compound; space group; system; functional; magnetic moment [μB/atom]
iron palladium; R-3m; (11-20) facet, 9.3 Å thick; LDA; 1.61